Q: What does r²SCAN give for ZrTi2NiPd3As4 in Pm?
A: The first-neighbor distance r(Ni–As) is 2.39 angstrom, the first-neighbor distance r(Pd–As) is 2.42 angstrom, the first-neighbor distance r(Ti–As) is 2.55 angstrom and the first-neighbor distance r(Zr–As) is 2.68 angstrom.

Task: estimate the r²SCAN result for BaPd<sub>2</sub>In in P6<sub>3</sub>/mmc, hexagonal.
Answer: In 5p orbital occupancy per atom 2.3 and mean energy of the filled indium 5p states measured from the Fermi level -2.45 eV

Task: estimate the r2SCAN+rVV10 result for C<sub>14</sub>H<sub>12</sub>Cl<sub>2</sub>O<sub>2</sub> in P-1, triclinic.
Answer: ratio of bulk modulus to shear modulus 2.69, compressional wave velocity 3.51 km s⁻¹, transverse wave speed c<sub>T</sub> 1.75 km s⁻¹, average speed of sound 1.96 km s⁻¹, Debye temperature 271 K and amorphous limit of the lattice thermal conductivity 0.84 W/m·K

Task: estimate the r2SCAN shifted to the HSE06 gap result for TlCu7S4 in P4/n.
Answer: calculated optical absorption onset relative to E<sub>g</sub> 0.44 eV, threshold energy for direct absorption of 10 per micrometer 2.40 eV, direct contribution to the absorption coefficient at 589 nm 3.5 per μm and theoretical maximum power conversion efficiency of a 0.5 μm thick solar cell from direct absorption 17.7 %

Q: What does r²SCAN give for ErYMgS<sub>4</sub> in Imma, orthorhombic?
A: The n-type DOS effective mass is 0.46 m₀, the conduction band effective density of states N<sub>c</sub> at room temperature is 7.8e+18 per cm³, the energy distance from the lowest conduction band to the next is 0.41 eV, the m<sub>h</sub>* is 1.3 m₀, the density-of-states mass m<sub>d</sub>* for holes is 2.3 m₀ and the valence band effective density of states N<sub>v</sub> at room temperature is 9e+19 per cm³.

Task: estimate the r²SCAN result for Tm2Si2O7 in P-1.
Answer: ratio of bulk modulus to shear modulus 2.35, compressional wave velocity 5.71 km s⁻¹, transverse wave speed c<sub>T</sub> 2.98 km s⁻¹, average speed of sound 3.33 km s⁻¹, Debye temperature 439 K and amorphous limit of the lattice thermal conductivity 1.3 W/m·K

Q: What does r²SCAN give for Pd<sub>12</sub>Zn<sub>3</sub>In in P4/mmm, tetragonal?
A: The Pd 4d orbital occupancy per atom is 9.4, the mean energy of the filled palladium 4d states measured from the Fermi level is -2.60 eV, the Zn 3d orbital occupancy per atom is 10, the mean energy of the filled zinc 3d states measured from the Fermi level is -7.00 eV, the In 5s orbital occupancy per atom is 1.1 and the mean energy of the filled indium 5s states measured from the Fermi level is -6.14 eV.

Task: estimate the r2SCAN+rVV10 result for Ba<sub>10</sub>Sn<sub>5</sub>Te<sub>14</sub>S<sub>6</sub> in Pm, monoclinic.
Answer: enthalpy of formation -1.45 eV per atom

Q: What does r²SCAN give for Hf<sub>3</sub>Pt<sub>3</sub>Zn<sub>2</sub> in P6<sub>3</sub>/mcm, hexagonal?
A: The mean Bader atomic volume of hafnium is 14.7 Å³, the mean Bader atomic volume of platinum is 23.8 Å³ and the mean Bader atomic volume of zinc is 12.2 Å³.

Task: estimate the r²SCAN result for γ-Ni<sub>2</sub>Zn<sub>11</sub>.
Answer: interband part of Im ε(ω) at a photon energy of 0.5 eV 38, interband part of Im ε(ω) at a photon energy of 0.75 eV 29, interband part of Im ε(ω) at a photon energy of 1 eV 35, interband part of Im ε(ω) at a photon energy of 1.25 eV 43, interband part of Im ε(ω) at a photon energy of 1.5 eV 59 and interband part of Im ε(ω) at a photon energy of 2 eV 41

Task: estimate the r2SCAN+U+rVV10 shifted to the HSE06 gap result for Cs<sub>2</sub>MnGeCl<sub>6</sub> in Fm-3m, cubic.
Answer: threshold energy for direct absorption of 10 per micrometer 4.19 eV, direct contribution to the absorption coefficient at 589 nm 0.00 per μm and theoretical maximum power conversion efficiency of a 0.5 μm thick solar cell from direct absorption 0.5 %

Q: What does r²SCAN give for La<sub>3</sub>MgCu<sub>2</sub> in P4/mmm, tetragonal?
A: The reflection dip wavelength λ<sub>dip</sub> is 560 nm and the reflectivity at the bottom of the spectral dip is 54 %.

Task: estimate the r²SCAN result for ZrMnPt6 in P4/mmm.
Answer: unscreened free-electron (Drude) plasma energy 4.56 eV, minimum principal-axis bare plasma energy ħω_p,min 4.00 eV, solar absorptance at zero transmittance 41 %, visible light transmittance of a 10 nm film 13 %, spectral width of the indefinite-permittivity range 0.00 eV and average imaginary part of the interband relative permittivity (800–2500 nm) 29

Task: estimate the r2SCAN+rVV10 result for K<sub>3</sub>La<sub>2</sub>AcSe<sub>6</sub> in C2/m, monoclinic.
Answer: n-type DOS effective mass 1.4 m₀, conduction band effective density of states N<sub>c</sub> at room temperature 4.2e+19 per cm³, energy distance from the lowest conduction band to the next 0.21 eV, m<sub>h</sub>* 1.4 m₀, density-of-states mass m<sub>d</sub>* for holes 2.3 m₀ and valence band effective density of states N<sub>v</sub> at room temperature 8.9e+19 per cm³

Task: estimate the r²SCAN result for Ca<sub>2</sub>RhIr<sub>3</sub>P<sub>4</sub> in P-4m2, tetragonal.
Answer: density of states at the Fermi level with spin-orbit coupling 0.33 per eV per atom and cohesion energy calculated with SO coupling 5.17 eV per atom

Q: What does r²SCAN give for SrCaSi<sub>4</sub> in P-3m1, trigonal?
A: The modulus of elasticity in shear is 38.6 GPa, the Young's modulus is 96.0 GPa, the Poisson's ratio is 0.24, the volumetric mass density is 2.96 g/cm³, the modulus of hydrostatic compression is 58.4 GPa and the elastic anisotropy index Aᵁ is 1.5.